| crystal | symmetry | case | functional | remark | result | experiment |
|---|---|---|---|---|---|---|
| tetragonal Sr$_{2}$AlTaO$_{6}$ | I4/m, #87 | - | DFT (LDA) | - | computed minimum direct band gap 3.613 eV | - |
| trigonal TiV$_{2}$RuN$_{4}$ | P$\bar{3}$m1, #164 | - | SevenNet-0 (machine-learned potential) | without LO-TO splitting | highest Γ-point phonon frequency 680 cm^-1 | - |
| BeO | P42/mnm | +2% uniaxial strain along [110] | DFT-HSE06 | - | cell length a 4.636 Å; lattice parameter c 2.668 Å; D$_{calc}$ 2.898 g/cc; average distance from each atom to its closest neighbor 1.616 Å; minimum distance from Be to its nearest neighbors 1.610 Å; d$_{max}$ from Be to its first coordination shell 1.675 Å | unstrained BeO (β, P42/mnm): a = 4.75, c = 2.74 Å; unstrained BeO (β, tetragonal, P42/mnm): density 2.69 g/cm³ (theoretical density, high-temperature phase) |
| tetragonal Ru$_{2}$HfGe$_{2}$ | I4/mmm, #139 | - | PET-OMat-S (machine-learned potential) | - | Voigt–Reuss–Hill shear modulus 41.05 GPa; VRH-averaged elastic modulus E 114.3 GPa; C$_{11}$ 217.7 GPa; C$_{12}$ 154.8 GPa; C$_{13}$ 143.1 GPa; C$_{33}$ 274.8 GPa | - |
| trigonal Ca$_{2}$NH | P$\bar{3}$m1, #164 | - | DFT-r2SCAN | without LO-TO splitting | highest Γ-point phonon frequency 785 cm^-1 | - |
| Ca4CoCuAg2N2 | I4/mmm | - | DFT-PBEsol | - | bulk modulus 73 GPa | - |
| orthorhombic CsKPdI$_{4}$ | Pmmm, #47 | - | SevenNet-l3i5 (machine-learned potential) | - | V/N 49.4 Å3/atom | - |
| NaNCO | Cmcm | - | DFT-PBEsol | - | V/N 14.4 Å3/atom | - |
| cubic ScCuPtSn | F$\bar{4}$3m, #216 | - | PET-MAD-S 1.6 (machine-learned potential) | - | bulk modulus 116 GPa | - |
| Zr3MoAu2 | P4/mmm | - | DFT-PBEsol | - | V/N 18.9 Å3/atom | - |
| rhombohedral InCrO$_{2}$ | R$\bar{3}$m, #166 | (11$\bar{2}$0)-plane biaxial strain: +1% | DFT-r2SCAN | without LO-TO splitting | highest Γ-point phonon frequency 594 cm^-1 | - |
| ScAgCuMg | F-43m | - | DFT-PBEsol | - | bulk modulus 86 GPa | - |
| trigonal Hf$_{2}$SnS$_{6}$ | P$\bar{3}$m1, #164 | - | PET-MAD-S 1.6+D3(BJ) (machine-learned potential) | without LO-TO splitting | highest Γ-point phonon frequency 369 cm^-1 | - |
| tetragonal Lu$_{2}$VAsO$_{8}$ | I$\bar{4}$m2, #119 | - | mBEEF | - | V/N 12.8 Å3/atom | - |
| Au6In | P4/mmm | - | DFT-r2SCAN | - | intrinsic resistivity at 300 K 14.4 μΩ cm | - |
| LiTlCd2F4Cl2 | I4mm | at 1 GPa | DFT-HSE06 | - | lowest zone-center optical phonon frequency (negative if imaginary) 13.51 cm^-1 | - |
| rhombohedral ordered Sc$_{0.5}$Al$_{0.5}$N | R$\bar{3}$m, #166 | 5 GPa | PET-OMAD-S (machine-learned potential) | - | V/N 9.5 Å3/atom | - |
| cubic ScAgPb | F$\bar{4}$3m, #216 | - | DFT-r2SCAN | - | near-Fermi-level density of states (DOS, window half-width ≈ 0.2 eV) 0.139 states/eV per atom | - |
| tetragonal ordered Sn$_{0.5}$Ge$_{0.5}$ | P4/nmm, #129 | - | DFT-HSE06 | - | near-Fermi-level density of states (DOS, window half-width ≈ 0.2 eV) 0.457 states/eV per atom; ⟨v$_{F}$⟩ 11.80 10⁵ m/s | - |
| orthorhombic Ca$_{2}$MgPd$_{2}$ | Immm, #71 | - | DFT-r2SCAN | - | lowest zone-center optical phonon frequency (negative if imaginary) 94.90 cm^-1 | - |
| InGa3AlAs5 | Imm2 | - | DFT-r2SCAN | - | electron band mass 0.06 mₑ | - |
| orthorhombic HOF | P2$_{1}$2$_{1}$2$_{1}$, #19 | - | DFT (LDA) | - | computed minimum direct band gap 3.342 eV | - |
| tetragonal K$_{2}$Li$_{2}$SeTe | P4mm, #99 | - | DFT-r2SCAN | - | V/N 27.2 Å3/atom | - |
| orthorhombic ScMoN$_{3}$ | Ama2, #40 | (100)-plane biaxial strain: +1.5% | DFT-PBEsol | - | V/N 13.1 Å3/atom | - |